Calculated properties

[r2SCAN+rVV10] near-interface regular Hf–O bond, a-HfO2 on a-SiO2, 0.9 Å into the amorphous HfO2 from interface 2, total charge 0, reaction: Hf-O + H2 → Hf-H + H-O (remark: one path at one site in one model; the bonds that change differ from those named; not checked against measurements): energy of the initial state relative to the neutral site alone and H2 in the gas = 0.34 eV, energy of the transition state relative to the neutral site alone and H2 in the gas = 1.74 eV, energy of the final state relative to the neutral site alone and H2 in the gas = 1.16 eV
[hybrid DFT (HSE06)] regular Si-O bond in the near-interface region of SiO2 on the polar surfaces of the 4H polytype of SiC (model 3), 0.2 Å into the amorphous SiO2 from interface 1, the Si face, (0001), of 4H-SiC against SiO2, total charge 0, reaction: Si-O + H2 → Si-H + H-O (remark: one path at one site in one model; not checked against measurements): energy of the initial state relative to the neutral site alone and H2 in the gas = 0.14 eV, energy of the transition state relative to the neutral site alone and H2 in the gas = 2.17 eV, energy of the final state relative to the neutral site alone and H2 in the gas = 0.25 eV